Computed values

Crystal  System  Theory  Shortest centre–ligand Sc–C bond distance [Å]  Largest Sc–C separation between centre and ligand [Å]  Distance between the scandium and bromine atoms [Å]  Smallest Br–Sc–Cp bond angle [degrees]  Largest Br–Sc–cyclopentadienyl angle [degrees]  Cp–Sc–Cp bond angle [degrees]
gaseous ScCp2Br⁻  doublet, anion of: bromobis(cyclopentadienyl)scandium  ωB97X-D3(BJ)  2.476  2.533  2.649  111  114  135